First-principles data

Co₂Mg₃La₃ (C2/m) by r2SCAN => ⟨q_Bader⟩(La) 0.87 e, ⟨q_Bader⟩(Mg) 0.23 e, ⟨q_Bader⟩(Co) -1.65 e